At the r²SCAN+rVV10 shifted to the HSE06 gap level, Na2S·5H2O [Cmcm, no. 63] shows a real part of the refractive index for E ∥ a at 589 nm of 1.66, a refractive index for 589 nm light polarised parallel to the b-axis of 1.61 and a n_c(589 nm) of 1.67. At the DFT-r2SCAN level, NZP-type SrTi4(PO4)6 shows a bulk/shear modulus ratio of 1.23, a v_l of 6.75 km/s, a shear sound velocity of 4.22 km/s, a v_m of 4.64 km/s, a Debye temperature (Θ_D) of 589 K and a glass limit of κ_lat of 1.5 W/m-K. According to DFT-HSE06, LiPbAuS2 [P2/c] has a calculated minimum direct band gap of 2.04 eV, a calculated electronic band gap E_g with SOC included of 0.90 eV and a calculated E_g^dir (with SOC) of 1.81 eV. According to r²SCAN shifted to the HSE06 gap + spin-orbit coupling, Rb3NbPoSe3 [R3m] has a calculated excess of the optical onset over the energy gap of 0.00 eV, a direct absorption onset at α = 10 μm⁻¹ of 2.46 eV, a linear absorption coefficient (direct transitions, 589 nm) of 2.5 per μm and a η_max of an ideal 0.5 μm thick solar cell (direct transitions only) of 21.5 %. At the DFT-r2SCAN level, Sr6MgRu2O12 [C2/m, no. 12] shows a ⟨q_Bader⟩(Sr) of 1.60 e, a ⟨q_Bader⟩(Mg) of 1.75 e, a ⟨q_Bader⟩(Ru) of 2.09 e and a ⟨q_Bader⟩(O) of -1.29 e. According to DFT-r2SCAN, K2Mg(NH2)4 [P21/c, no. 14] has a V/N of 11.0 Å^3/atom. At the DFT-r2SCAN level, ScMgPt [Pnma] shows a lightness (L*) of 81, a colour parameter a* of -1, a b* of 7 and a colour coordinate C* (CIELAB) of 7. At the DFT-r2SCAN level, TiNb14Al [P4/mmm, no. 123] shows a lightness (L*) of 80, a colour parameter a* of 5, a b* of 3 and a colour coordinate C* (CIELAB) of 6. According to DFT-r2SCAN, Ti5Nb5P6 [Amm2] has a small-sphere absorption in water over the 400–700 nm range of 12 μm²/μm³ and a small-sphere absorption in water over the 700–1350 nm range of 3.9 μm²/μm³. According to DFT-r2SCAN, AgTiVO5 [C2/c, no. 15] has a ⟨q_Bader⟩(Ag) of 0.77 e, a ⟨q_Bader⟩(Ti) of 2.39 e, a ⟨q_Bader⟩(V) of 2.28 e and a ⟨q_Bader⟩(O) of -1.09 e. At the r²SCAN+rVV10 level, KPSe2S [Immm, no. 71] shows a CBM effective mass of 0.72 m₀. According to DFT-r2SCAN, MnCu4 [I4/m, no. 87] has an imaginary part of the interband dielectric function at 3 eV of 13 and an imaginary part of the interband dielectric function at 5 eV of 6.1. According to r²SCAN+U, Li3MnTaO6 [C2, no. 5] has a CBM effective mass of 3.00 m₀. According to DFT-r2SCAN, NdIr2Ge2 [P4/nmm, no. 129] has a number of electrons in occupied 5d states per Nd atom of 2.2, a mean energy of the filled neodymium 5d states measured from the Fermi level of -2.76 eV, a number of electrons in occupied 5d states per Ir atom of 8.1, a mean energy of the filled iridium 5d states measured from the Fermi level of -3.04 eV, a number of electrons in occupied 4s states per Ge atom of 1.4 and a mean energy of the filled germanium 4s states measured from the Fermi level of -9.52 eV. At the DFT-r2SCAN level, Ca2SnBiN [P4/mmm] shows a bulk modulus K of 62 GPa. According to DFT-HSE06, La5AgS8 [I-4] has a calculated minimum direct band gap of 2.81 eV and a calculated electronic band gap E_g with SOC included of 2.44 eV.